ordered Ba1.5Sr0.5ZnBiSb in Pm, No. 6; PBEsol; calculated band gap 0.00 eV